Calculated properties

Formula, Symmetry, Case, Theory, Result
ordered CrAl₀.₅Ga₀.₅S₃, Cm, -, PBEsol+DMFT, largest lasting moment of a d shell in the paramagnet 3.126 μB; largest instantaneous moment of a d shell 3.331 μB
Fe₃Cu, I4/mmm, -, PBEsol+DMFT, largest lasting moment of a d shell in the paramagnet 2.000 μB; largest instantaneous moment of a d shell 2.471 μB
NaYRuH₆, F-43m, -, PBEsol+DMFT, largest lasting moment of a d shell in the paramagnet 0.000 μB; largest instantaneous moment of a d shell 1.278 μB
Pd₂AgSn, P4/mmm, -, PBEsol+DMFT, largest lasting moment of a d shell in the paramagnet 0.011 μB; largest instantaneous moment of a d shell 0.644 μB; mass enhancement of the quasiparticles 1.015
V2GaC, P63/mmc, -, PBEsol+DMFT, largest lasting moment of a d shell in the paramagnet 0.139 μB; largest instantaneous moment of a d shell 1.795 μB; mass enhancement of the quasiparticles 1.212
NbCo₅, Cmmm, same cell size and shape as NbIr₅, PBEsol+DMFT, largest lasting moment of a d shell in the paramagnet 1.253 μB; largest instantaneous moment of a d shell 1.804 μB; mass enhancement of the quasiparticles 3.737
LaCo₂B₂, I4/mmm, -, PBEsol+DMFT, largest lasting moment of a d shell in the paramagnet 0.045 μB; largest instantaneous moment of a d shell 1.416 μB; mass enhancement of the quasiparticles 1.149
Nb₆PdAu, Pm-3, -, PBEsol+DMFT, largest lasting moment of a d shell in the paramagnet 0.169 μB; largest instantaneous moment of a d shell 1.756 μB; mass enhancement of the quasiparticles 1.154
Sr2CuZnO4, P4/mmm, +1% biaxial strain in the (001) plane, PBEsol+DMFT, largest lasting moment of a d shell in the paramagnet 0.652 μB; largest instantaneous moment of a d shell 0.900 μB
PtPd₂, I4/mmm, -, PBEsol+DMFT, largest lasting moment of a d shell in the paramagnet 0.100 μB; largest instantaneous moment of a d shell 0.741 μB; mass enhancement of the quasiparticles 1.114
Ti3Cu2Zn, P4/mmm, -, PBEsol+DMFT, largest lasting moment of a d shell in the paramagnet 0.636 μB; largest instantaneous moment of a d shell 1.754 μB; mass enhancement of the quasiparticles 1.516
ordered MoGe₀.₂₅Sn₀.₇₅, P-43m, -, PBEsol+DMFT, largest lasting moment of a d shell in the paramagnet 1.905 μB; largest instantaneous moment of a d shell 2.568 μB